Computed values

Hf at the Sc position (Hf_Sc) (site 2 of 3) in Sc5Si6 (scandium silicide) (P2/m) (site fraction 1/20) was studied in PET-MAD-S 1.6 (machine-learned potential), where its ΔE_sub equals 0.1 eV.
Rh substituting for Au in B11 TiAu (P4/nmm) (1 in 16) was studied in LDA (remark: doubtful: it includes the strain energy of another functional's geometry), where its ΔE_sub equals 0.0 eV.
Within r2SCAN+rVV10, Fe at the Pt position (Fe_Pt) in MnP-type platinum silicide (site fraction 1/16) is found to have a ΔE_sub of 0.6 eV.
Within r²SCAN, Au at the Nb position (Au_Nb) in monoclinic fergusonite lutetium niobate (site fraction 1/4) is found to have a ΔE_sub of 12.2 eV.
Within r2SCAN+SOC, Zr at the Nb position (Zr_Nb) (3-fold site) in HfNb2WC3 (hafnium niobium tungsten carbide) (R3m) (site fraction 1/14) is found to have a ΔE_sub of 0.0 eV.
Within r2SCAN+D3(BJ)-ATM, Zr substituting for Hf in HfPd6Al (P4/mmm) (1 in 4) is found to have a ΔE_sub of 0.1 eV.
Within r²SCAN, Zn at the Cu position (Zn_Cu) in SrYCuSe3 (strontium yttrium copper selenide) (Cmcm) (site fraction 1/6) is found to have a ΔE_sub of 0.7 eV.
Within PET-OMat-S (machine-learned potential), Se at the Te position (Se_Te) in V2Te (vanadium telluride) (P4/nmm) (site fraction 1/8) (remark: doubtful: it includes the strain energy of another functional's geometry) is found to have a ΔE_sub of -0.9 eV.
Within r²SCAN, Mn at the Cu position (Mn_Cu) (next to 10 Cu and 2 Ti) in intermetallic TiCu8 (I4/mmm) (site fraction 1/24) is found to have a ΔE_sub of 0.0 eV.
Within r²SCAN, Hf at the Ti position (Hf_Ti) (site 2 of 3) in intermetallic ScTi5Co6 (C2/m) (site fraction 1/10) is found to have a ΔE_sub of 0.2 eV.
Within r²SCAN, Au at the Ag position (Au_Ag) in intermetallic Co7Ag (P1) (site fraction 1/4) is found to have a ΔE_sub of -0.6 eV.
Mn at the Ti position (Mn_Ti) (6-fold site) in Ti3AlN2 MAX phase (site fraction 1/24) was studied in SevenNet-0 (machine-learned potential), where its ΔE_sub equals 3.0 eV.
Re substituting for Hf in rock-salt HfC (Fm-3m) (1 in 16) was studied in vdW-DF-C09 (remark: doubtful: it includes the strain energy of another functional's geometry), where its ΔE_sub equals 3.3 eV.
Within r2SCAN+SOC, In at the Mg position (In_Mg) (14-fold site) in intermetallic Mg4Rh2AuCu (R-3m) (site fraction 1/16) (remark: doubtful: it includes the strain energy of another functional's geometry) is found to have a ΔE_sub of 0.0 eV.
Ge at the Sb position (Ge_Sb) in Pt6CuSb (platinum copper antimonide) (Fm-3m) (site fraction 1/4) was studied in PET-MAD-S 1.6 (machine-learned potential), where its ΔE_sub equals -0.3 eV.
Within r2SCAN+rVV10, Ge at the Ga position (Ge_Ga) (site 4 of 7) in Ga7P3As4 (Imm2) (site fraction 1/14) is found to have a ΔE_sub of 1.8 eV.
Ru at the Co position (Ru_Co) in intermetallic La5Co2Sn (Fmmm) (site fraction 1/8) was studied in PBEsol, where its ΔE_sub equals -0.5 eV.
Within SevenNet-0 (machine-learned potential), Cr substituting for Mn (site 1 of 3) in MnGa (R-3m) (1 in 13) is found to have a ΔE_sub of -0.2 eV.
Within PBEsol, Zn at the Mg position (Zn_Mg) in Sr2MgIr4Ge3 (strontium magnesium iridium germanide) (P-4m2) (site fraction 1/4) is found to have a ΔE_sub of 0.1 eV.
Within PET-OMat-S (machine-learned potential), Ti at the Cr position (Ti_Cr) in Hf2CrSi2 (hafnium chromium silicide) (P4/mbm) (site fraction 1/6) is found to have a ΔE_sub of -0.7 eV.
Within MACE-MPA-0 (machine-learned potential), Al substituting for Ta in M-type LuTaO4 (C2/c) (1 in 4) is found to have a ΔE_sub of 5.4 eV.
Sb substituting for S (site 2 of 3) in PtTa2S6 (C2/m) (1 in 18) was studied in r²SCAN (remark: doubtful: it includes the strain energy of another functional's geometry), where its ΔE_sub equals 2.0 eV.
Within r2SCAN+SOC, As substituting for N (next to 1 Mo and 5 Ta) in Ta3MoN4 (P2/m) (1 in 16) (remark: doubtful: it includes the strain energy of another functional's geometry) is found to have a ΔE_sub of 4.5 eV.
Within LDA, Ga at the Ge position (Ga_Ge) in PdGeS3 (C2/m) (site fraction 1/6) (remark: doubtful: it includes the strain energy of another functional's geometry) is found to have a ΔE_sub of 0.0 eV.